We ran r2SCAN molecular dynamics on the recoil ejection of Ge from the surface of H-terminated Si0.5Ge0.5(100)-(2×1) (one H per dimer atom) (kick along the outward normal to the Ge atom, which has 3 Ge-Ge and 1 Ge-Si bonds to the surface and lies 2.66 Å below the highest atom, 1.22 nm² cell at 0 K, one trajectory after a recoil of 11.21 eV) and found that its maximum restoring force F_max on Ge is 4.40 eV/Å, its outward normal displacement of Ge at peak force is 0.70 Å, its polar angle of the outgoing velocity as the Ge comes free is 36 degrees, its kinetic energy of Ge parallel to the surface at the moment of escape is 0.26 eV, its slab kinetic energy at the moment of Ge escape is 1.20 eV and its displacement of the most displaced slab atom as the germanium atom clears the surface is 1.67 Å.
We ran r2SCAN with semicore states on a Ga atom (bonded to 4 O at 1.81 to 1.88 Å) (the highest in coupling of 3 such) in amorphous In-Ga-Zn oxide (In:Ga:Zn = 1:3:2) (defect-free, quenched sample 6) (remark: such values missed their lab check; a learned potential made the glass) and found that its ⁷¹Ga C_Q is 21.1 MHz.
We ran HSE06 on r2SCAN geometries on an O atom (neighbours Ga at 1.81 Å (which has 3 O), Ga at 1.88 Å (4 O), Ga at 2.07 Å (4 O); 1.85 Å from the defect) at an O vacancy holding one H (charge 0; as H on metal; the missing O was bonded to 1 In and 2 Ga; nearest metals Ga at 1.7 Å, In at 2.2 Å, Ga at 2.4 Å, Ga at 3.4 Å and Ga at 3.8 Å) in amorphous InGaZnO_x (In/Ga/Zn molar ratio 2/3/1) (remark: a learned potential made the glass; this form is never the stable one in HSE06) and found that its local s spin magnetization inside the PAW sphere is 0.006 electrons and its p component of the local spin magnetization in the PAW sphere is 0.059 electrons.
We ran rev-vdW-DF2 on the surface reaction (CH3)2NNH2* → N(CH3)2* + NH2* on Ir(111) precovered with 1.9 (Cp)/nm² (1.61 nm² cell) (remark: the layer has a lower arrangement that the search missed) and found that its breaking N–N bond length in the transition state is 1.81 Å, its magnitude of the imaginary frequency at the transition state in the rigid-slab approximation is 351 1/cm, its net adsorbate charge at the transition state from Bader analysis is 0.06 e and its zero-point energy correction to the forward activation energy is -0.06 eV.